First-principles data

1. Sr₂MnZrO₆(100) surface [Fm3̄m, #225]: r2SCAN+U surface energy γ 1.29 J/m^2
2. Li₃YIn₄ [I4̄m2, #119]: r2SCAN+rVV10 theoretical density 5.36 g/cc, energy relative to the most stable decomposition products 44 meV per atom, E_coh 2.89 eV atom⁻¹, D(E_F) 0.31 per eV per atom
3. GdTeCl [Pmmn]: r2SCAN with the gap of HSE06, with independent particles film extinction coefficient at 193 nm 1.23, Re(ñ) of the film at 193 nm 2.10
4. Pt2InSe3 [P-3m1]: Boltzmann equation in r2SCAN+rVV10 (remark: without scattering by electrons; metallic, and in good metals electrons carry most of the heat; the lattice part leaves out scattering by electrons, so may be too high) κ_L,max/κ_L,min at 300 K (r2SCAN, BTE) 2.32, 300 K lattice thermal conductivity (LTC) in the lowest-κ direction from r2SCAN Boltzmann transport calculations 1.47 W/(m K), r²SCAN+rVV10 κ_l,avg at T = 300 K 2.77 W/(m K)